| Formula | Space group | System | Theory | Remark | CBM depth below vacuum [eV] |
|---|---|---|---|---|---|
| NdBO₃ | Pnma | (1 0 0) facet, outermost layer BO₃, subsurface Nd, from the bulk band edges | r2SCAN | 4f levels left out | 1.12 |
| CaCu₂O₄ | I4₁/a | (1 1 0) facet, outermost layer half a layer of Ca, subsurface O, from the bulk band edges | HSE06 | - | 4.61 |
| Sr₂ZnBiP | P2₁/m | (0 0 1) facet, outermost layer Sr, subsurface Bi, from the bulk band edges | r²SCAN+rVV10 | - | 1.77 |
| Bi₃VO₇ | P1̄ | (0 0 1) facet, outermost layer Bi, subsurface O, from the bulk band edges | HSE06 | - | 2.78 |